compound & symmetry & theory & remark & excess enthalpy over a mechanical mixture of Fm-3m MgO and Fm-3m BaO [meV atom⁻¹] \\
\hline
BaMgO2 & No. 123 & RPA@r2SCAN & doubtful: the cell and its end members may not have kept one structure & 674.4 \\
BaMg3O4 & Pm-3m & DFT (PBEsol) & doubtful: the cell and its end members may not have kept one structure & 629.1 \\